FePtNi2 (R-3m, No. 166) was studied in DFT-LDA (remark: doubtful: it includes the strain energy of another functional's geometry), where its E_f equals 0.02 eV atom⁻¹.
Within DFT-LDA, Nb3Co2NiSi3 (P3m1) is found to have an E_f of -0.41 eV atom⁻¹.
In the lab, In2O3 (Ia-3) shows a formation enthalpy of -930.9 kJ/mol (298 K). In2O3 (C2/m, No. 12) was studied in DFT (PBEsol), where its E_f equals -1.56 eV atom⁻¹.
AgHgH3 (Pm-3m) was studied in DFT (PBE) (remark: doubtful: it includes the strain energy of another functional's geometry), where its E_f equals 0.72 eV atom⁻¹.